DFT results

a-Ge0.6B0.4O1.8/GaN interface by r²SCAN (remark: a learned potential made the glass) => gate insulator density ρ_ins 2.904 g/cm3, ε_∞ of the gate dielectric 2.317
a-Zr0.7Er0.3O1.85/Si interface by r²SCAN (remark: a learned potential made the glass; this method failed its lab check) => gate insulator density ρ_ins 6.297 g/cm3, ε_∞ of the gate dielectric 4.297
amorphous Ta0.8B0.2O2.3 on GaN by r²SCAN (remark: a learned potential made the glass) => gate insulator density ρ_ins 6.099 g/cm3, ε_∞ of the gate dielectric 3.602
a-MgO/In2AsP interface by r²SCAN (remark: a learned potential made the glass; this method failed its lab check) => gate insulator density ρ_ins 2.906 g/cm3, ε_∞ of the gate dielectric 2.899
a-Si0.9Hf0.1O2/GaP interface by r²SCAN (remark: a learned potential made the glass; this method failed its lab check) => gate insulator density ρ_ins 2.778 g/cm3, ε_∞ of the gate dielectric 2.253
a-Zr0.8Er0.2O1.9/ML MoS2 interface by r²SCAN (remark: a learned potential made the glass; this method failed its lab check) => gate insulator density ρ_ins 6.095 g/cm3, ε_∞ of the gate dielectric 4.454
amorphous Al0.5Si0.5O1.5N0.17 on GaN by r²SCAN (remark: a learned potential made the glass) => gate insulator density ρ_ins 2.473 g/cm3, ε_∞ of the gate dielectric 2.427
amorphous La0.9Mg0.1O1.45 on 4H-SiC by r²SCAN (remark: a learned potential made the glass) => gate insulator density ρ_ins 5.860 g/cm3, ε_∞ of the gate dielectric 4.126